Y2Os (space group I4/mmm) by DFT-r2SCAN => density ρ 7.98 g/cm^3, ΔE vs. competing phases 21 meV/atom, cohesive energy per atom 5.69 eV atom⁻¹, Fermi-level density of states 0.36 per eV per atom
NbGeAs (space group P4/nmm) by r2SCAN+rVV10 => density ρ 7.88 g/cm^3, ΔE vs. competing phases 3 meV/atom, cohesive energy per atom 5.17 eV atom⁻¹, Fermi-level density of states 0.30 per eV per atom
Ag3IBr2Cl2 (space group C2/m, monoclinic) by r2SCAN+D4 => density ρ 5.52 g/cm^3, ΔE vs. competing phases 26 meV/atom
KCuP (space group P63/mmc) by r2SCAN+rVV10 => density ρ 3.33 g/cm^3, ΔE vs. competing phases 93 meV/atom, cohesive energy per atom 3.18 eV atom⁻¹, Fermi-level density of states 0.65 per eV per atom
K2BrClF2 (space group Cm, monoclinic) by r2SCAN+rVV10 => density ρ 2.28 g/cm^3, ΔE vs. competing phases 69 meV/atom, cohesive energy per atom 3.04 eV atom⁻¹
rock-salt ScP (space group Fm-3m, cubic) by DFT-r2SCAN => density ρ 3.35 g/cm^3, ΔE vs. competing phases -267 meV/atom, cohesive energy per atom 5.40 eV atom⁻¹, Fermi-level density of states 0.10 per eV per atom; vs expt.: density 3.365 g/cm³ (NaCl type, powder, x-ray density), cohesive energy 1062 kJ/mol (heats of formation)
ThNiC2 (space group Amm2, orthorhombic) by DFT-r2SCAN => density ρ 9.75 g/cm^3, cohesive energy per atom 6.77 eV atom⁻¹, Fermi-level density of states 0.343 per eV per atom
SrCaCu4Ga2 (space group R-3m) by r2SCAN+rVV10 => density ρ 5.54 g/cm^3, ΔE vs. competing phases 25 meV/atom, cohesive energy per atom 3.61 eV atom⁻¹, Fermi-level density of states 0.44 per eV per atom